DFT results

| Crystal | Case | Theory | Remark | Result |
|---|---|---|---|---|
| amorphous HfO2 with 6.7 OH per 100 Å² of surface | reaction O-[C3H9Si]* + Hf(OiPr)4 → O-Hf(OiPr)3* + [C3H9Si]OiPr (Hf(OiPr)4 = tetraisopropoxohafnium) at a full inhibitor layer of (dimethylamino)trimethylsilane (bound by SiMe3(NMe2) + H* → SiC3H9* + C2H7N; 2.5 per nm²), less one molecule per cell,, surface cell area 1.19 nm², p = 10 Pa | transition-state theory on optB88-vdW//r2SCAN+rVV10 | not checked against measurements; an upper limit; one patch of a glass that a learned potential made; with estimated vibrations | 250 °C desorption rate constant of the gaseous product, as log10(k/s⁻¹) 11.9; log10 γ (γ = reaction probability per collision) at 250 °C 0.0 |
| amorphous SiO2 with 4.1 OH per nm² | reaction O-H* + Ru(EtCp)2 → O-Ru(EtCp)* + EtCpH (Ru(EtCp)2 = bis(ethylcyclopentadienyl)ruthenium) at a full inhibitor layer of (diethylamino)trimethylsilane (bound by SiMe3(NEt2) + H* → SiC3H9* + C4H11N; 2.8 per nm²), less one molecule per cell,, 1.45 nm² cell, gas at 10 Pa | transition-state theory on rev-vdW-DF2//r2SCAN+rVV10 | not checked against measurements; one patch of a glass that a learned potential made; the slab has a lower form; with estimated vibrations | 250 °C desorption rate constant of the gaseous product, as log10(k/s⁻¹) 11.2 |